Calculated properties

At the DFT (r2SCAN) level, a hydroxyl's O at interstitial H (charge +1) in non-crystalline In–Ga–Zn oxide with [In]:[Ga]:[Zn] = 3:1:2 (remark: such values missed their lab check; a learned potential made the glass; some sites aren't minima in HSE06; some sites include a lasting rearrangement of the glass) shows a size of the quadrupole coupling C_Q of ¹⁷O (mean over the 5 sites where it's bonded to 3 In) of 5.37 MHz.
According to LAK + Boltzmann transport with a constant mean free path, delta-NbNi<sub>3</sub> (r2SCAN structure, axes a < c < b) (remark: the same calculation in r2SCAN missed its lab check; a component's sign depends on the scattering that is assumed; so anisotropic that a polycrystal's value can lie far from the mean) has a weak-field ordinary Hall coefficient at 295 K with the magnetic field along the a axis of 2.66 ×10⁻¹⁰ m³/C, an initial slope dρ_H/dB of the ordinary Hall resistivity for B ∥ b at 295 K (negative if electron-like) of 3.24 ×10⁻¹⁰ m³/C, a low-field ordinary Hall coeff. (295 K, B ∥ c, n-type negative) of -0.271 ×10⁻¹⁰ m³/C and a direction-averaged ordinary low-field Hall coefficient R<sub>H</sub> at 295 K (negative for electrons) of 1.88 ×10⁻¹⁰ m³/C.
At the DFT (r2SCAN) level, wurtzite GaN with Ca on 12.5% of the cation sites and Hf on 12.5% of the cation sites (stress-free, one quasi-random Ga36Ca6Hf6N48 cell, single domain) (remark: the same calculation in r2SCAN+rVV10 missed its lab check) shows a d33 piezoelectric coefficient of 7.9 pm/V, a d31 piezoelectric coefficient of -3.3 pm/V, a d15 piezoelectric coefficient of -3.3 pm/V and an effective piezoelectric coefficient d33,f of a clamped film along c of 5.11 pm/V.
According to DFT (r2SCAN), Si at the Nb position in Al<sub>3</sub>Nb (niobium trialuminide) in I4/mmm, no. 139 (D022 structure) (remark: not checked against measurements) has a relative formation energy of Si (most stable site = 0) under extreme Al-rich conditions, at which a native defect forms at no energy cost of 1.15 eV, a relative formation energy of Si (most stable site = 0) under extreme Nb-rich conditions, at which a native defect forms at no energy cost of 5.52 eV and a defect formation energy relative to the lowest-energy Si site, with chemical potentials halfway between their extremes of 3.33 eV.
At the transition-state theory on rev-vdW-DF2//r2SCAN+rVV10 (no better than guessing on published processes) level, the initial uptake of RuO4 with no inhibitor on uncovered Cu(111) compared with a SiOCH surrogate, methylated amorphous SiO<sub>2</sub> carrying 2.8 Si-bound CH<sub>3</sub> and 1.4 OH per nm² (precursor at 10 Pa) (remark: this method missed its lab check on sticking probabilities; first steps on ideal surfaces, not a film's selectivity; one patch of a glass that a learned potential made; the slab may have a lower form; this approach missed its lab check on selectivity; uptake on Cu(111) may be too high; uptake on SiOCH may be too low) shows a log10 of the uptake rate ratio of Cu(111) to SiOCH at 150 °C of 13.8, a log10 of the uptake rate ratio of Cu(111) to SiOCH at 250 °C of 11.9 and a log10 of the uptake rate ratio of Cu(111) to SiOCH at 350 °C of 10.6.
At the ωB97M-V//ωB97X-D3(BJ) level, the gas-phase dissociative ionization e⁻ + MoO2Cl(NEt2) → MoOCl(NEt2) + O⁺ + 2 e⁻ (remark: not checked against measurements; a ground state's spin is unsure) shows an E<sub>th</sub> (thermochemical, 0 K) of 20.05 eV.
According to harmonic transition-state theory on rev-vdW-DF2, the elementary step *H<sub>2</sub>O + *O → 2 *OH over Ru(10-15) (remark: this method missed its lab check on barriers; the barrier may be too low, as DFT didn't follow the whole path) has a log10 of the forward rate constant in s⁻¹ at 200 °C, per site at unit coverages of 7.6, a log10 of the forward rate constant in s⁻¹ at 300 °C, per site at unit coverages of 8.2, a log10 of the forward rate constant in s⁻¹ at 400 °C, per site at unit coverages of 8.7 and a log10 of the reverse rate coefficient in s⁻¹ per surface site at 300 °C, for unit coverages of the reacting species of 5.0.
According to r2SCAN+rVV10//rev-vdW-DF2, Ni(CH<sub>2</sub>CHCH<sub>2</sub>)(ads) → Ni(CH<sub>2</sub>CCH<sub>2</sub>)(ads) + H(ads) on Ni-terminated δ-Ni<sub>2</sub>Si(100) (axes b < a < c) (remark: the same calculation in rev-vdW-DF2 missed its lab check; the barrier may be too low, as DFT didn't follow the whole path) has an activation energy from the adsorbed reactant of 1.09 eV.